DFT results

Formula  Case  Functional  Remark  Result
clean InAs(110) surface  reaction AsH3(g) → AsH2* + H* (dissociative adsorption; AsH2 goes to the In atom and H to the As atom) at two bonded surface atoms (bare In and bare As), 1.57 nm² slab cell  r2SCAN+rVV10  -  Bader charge of the reacting In atom at the transition state 0.79 e; Bader charge of the reacting H atom at the transition state 0.00 e
clean InP(110) surface  reaction AsH2C(CH3)3(g) → AsHC(CH3)3* + H* (dissociative adsorption; AsHC(CH3)3 goes to the In atom and H to the P atom) at two top atoms that face each other across a trough (bare In and bare P), periodic cell with a 1.47 nm² cross section  r2SCAN+rVV10  charges from the smooth valence density  Bader charge of the reacting In atom at the transition state 0.86 e; Bader charge of the reacting P atom at the transition state -0.71 e; Bader charge of the reacting As atom at the transition state 0.26 e; Bader charge of the reacting H atom at the transition state 0.02 e